DFT results

palladium deposited at 5 monolayers per second on the (100) face of palladium at 560 K and −2% strain by PBE barriers and bonds in kinetic Monte Carlo => log10(island count per cm2) 12.32, fraction of the seed layer still exposed at 1 ML 4.78 %